Within DFT (PBEsol), Cu<sub>6</sub>MoS<sub>8</sub>Sn in Pm, no. 6 (under biaxial strain of -1% in the (001) plane) is found to have a longest distance from Sn to its first shell of neighbours of 2.423 Å and a strain normal to the (001) plane of 1.168 %.

elpasolite CLLC in Fm-3m, no. 225 was studied in RPBE, where its shear modulus (Hill average) equals 8.26 GPa, its Young's modulus (Hill average) equals 21.60 GPa, its elastic constant C11 equals 26.86 GPa, its elastic constant C12 equals 14.62 GPa and its elastic constant C44 equals 10.10 GPa.

Experimentally, LiGaS2 (Pna21) has a band gap of 4.15 eV. LiGaS<sub>2</sub> (lithium gallium sulfide) in P-3m1, no. 164 was studied in HSE06 hybrid DFT, where its calculated band gap equals 2.30 eV.

ZnLa4HgSe8 in I-4 (-1% biaxial strain in the (001) plane) was studied in DFT (PBE), where its mean electron effective mass equals 0.36 electron masses.

Within PW91, Ge<sub>2</sub>InSbTe<sub>5</sub> in Cm, no. 8 (under biaxial strain of +4.5% in the (100) plane) (remark: doubtful: the gap is so narrow that the bands may be inverted) is found to have a mean electron effective mass of 0.18 electron masses.

HfO<sub>6</sub>Sr<sub>2</sub>Ti in I4/m, no. 87 was studied in SevenNet-l3i5 (machine-learned potential), where its volume equals 13.1 Å³ per atom.

As measured, SiO2 (amorphous) has an electron mass of 0.5 m_e (film, tunnelling effective mass, thermally grown thin oxide, Fowler-Nordheim tunnelling). SiO2 in P6222 (-1% biaxial strain in the (11-20) plane) was studied in DFT (PBE), where its mean electron effective mass equals 0.52 electron masses.

ScMgSe2I in No. 119 (strained +2.25% in shear between [001] and [100]) was studied in DFT (PBEsol), where its lowest optical phonon at the zone centre (negative if imaginary) equals 35.49 cm⁻¹, its mean electronic relative permittivity equals 5.936 and its long-wavelength refractive index (mean over directions) equals 2.437.

When CoFe (Pm-3m) is measured, the ordered moment is 2.8 μB (for Fe, ordered alloy, approximate, neutron diffraction and magnetization). Within AM05, CoFe in Pm-3m, no. 221 is found to have a density of states within about 0.2 eV of the Fermi level of 0.689 states/eV per atom, a spin polarisation near the Fermi level of -58.92 % and a largest spin moment on one atom of 2.724 μB.

AlBGaP<sub>3</sub> in C222<sub>1</sub>, no. 20 (+4.5% shear deformation between [010] and [001]) was studied in PW91, where its mean electron effective mass equals 0.34 electron masses.

Within DFT (PBEsol), Al3As2Sb in P3m1 is found to have an elastic constant C13 of 34.36 GPa, an elastic constant C33 of 127.1 GPa, an elastic constant C44 of 30.64 GPa, a Poisson's ratio (Hill average) of 0.269, a Vickers hardness (empirical estimate) of 5.288 GPa and a longitudinal speed of sound in a polycrystal of 5.316 km/s.

Within DFT (PBE), Cu<sub>2</sub>O<sub>2</sub>Sr in I4<sub>1</sub>/amd, no. 141 is found to have a lowest optical phonon at the zone centre (negative if imaginary) of 55.71 cm⁻¹, a mean electronic relative permittivity of 5.887 and a long-wavelength refractive index (mean over directions) of 2.426.